Computed values

1. GeMnSr (P4/nmm, tetragonal): SevenNet-0 (machine-learned potential) (remark: without LO-TO splitting) highest-frequency Γ mode without LO–TO splitting 251 1/cm
2. BaLiSb2Sc (I-4m2, tetragonal): MACE-MPA-0 (machine-learned potential) (remark: without LO-TO splitting) highest-frequency Γ mode without LO–TO splitting 294 1/cm